{"compound": "Mg15Mn", "space_group": "P-6m2", "system": "neutral magnesium vacancy defect (site 2 of 5), 48 atoms per supercell", "method": "PBEsol", "density of states within about 0.4 eV of the Fermi level [states/eV per atom]": 0.459, "spin polarisation near the Fermi level [%]": -19.88, "net spin moment of the cell [μB]": 11.3, "largest spin moment on one atom [μB]": 3.876}
{"compound": "Ti2PdSi2", "space_group": "C2/m", "system": "tin-for-silicon substitution (next to 3 Pd, 1 Si and 5 Ti), on 1 of 12 sublattice sites", "method": "PBEsol", "density of states within about 0.4 eV of the Fermi level [states/eV per atom]": 0.630}
{"compound": "Sc3Si5", "space_group": "P31m", "system": "neutral Si-on-Sc antisite, 24-atom cell", "method": "r2SCAN", "remark": "doubtful: the average over energy may be far from the value at the Fermi level itself, and can even change the other way", "density of states within about 0.4 eV of the Fermi level [states/eV per atom]": 0.338}
{"compound": "CeNiB4", "space_group": "I4/mmm", "system": "neutral nickel vacancy defect, 24 atoms per supercell", "method": "HSE06", "density of states within about 0.4 eV of the Fermi level [states/eV per atom]": 0.349}
{"compound": "CoNi2Cu2", "space_group": "C2", "method": "PBEsol", "density of states within about 0.4 eV of the Fermi level [states/eV per atom]": 1.059, "spin polarisation near the Fermi level [%]": -54.52, "largest spin moment on one atom [μB]": 1.654}
{"compound": "Ba3Ir4Ge4", "space_group": "I-42m", "system": "ruthenium-for-iridium substitution, on 1 of 12 sublattice sites", "method": "rMS-RPBEl", "density of states within about 0.4 eV of the Fermi level [states/eV per atom]": 0.561}
{"compound": "ZrI2Cl", "space_group": "Ama2", "system": "hafnium-for-zirconium substitution, on 1 of 8 sublattice sites", "method": "optB86b-vdW", "density of states within about 0.4 eV of the Fermi level [states/eV per atom]": 0.583}
{"compound": "Y3AuAl3Si2", "space_group": "P31m", "method": "AM05", "density of states within about 0.4 eV of the Fermi level [states/eV per atom]": 0.455}